Calculated properties

Task: estimate the DFT-r2SCAN result for the (001) surface plane of HfVO₄ (P2₁, monoclinic) (5.0 Å slab) (remark: doubtful: it includes the strain energy of another functional's geometry).
Answer: specific surface energy 2.61 J m⁻²